Computed values

Calculations on BaLaS₂Cl (No. 129) with PET-MAD-S 1.6 (machine-learned potential) yield a bulk modulus K of 40 GPa.

Calculations on ordered La₄WTe₂Se₀.₅S₀.₅ (No. 12) with PBEsol yield a bulk modulus K of 58 GPa.